Calculated properties

clean Cu(111), reaction Ru(tmm)(CO)3 → Ru(tmm)(CO)2* + CO* (Ru(tmm)(CO)3 = tricarbonyl(trimethylenemethane)ruthenium) at a full inhibitor layer of pivalic acid (bound by tBuCOOH → C5H9O2* + ½ H2; 3.4 per nm²), less one molecule per cell,, 1.48 nm² periodic slab, gas held at 10 Pa by transition-state theory on rev-vdW-DF2//r2SCAN+rVV10 (remark: not checked against measurements; an unconfirmed saddle; the inhibitors move aside, over an unknown barrier; with estimated vibrations) -> log10(k_rev/s⁻¹) at 250 °C 5.8, base-10 logarithm of the per-site forward rate in s⁻¹ at 250 °C, assuming no reverse reaction -2.2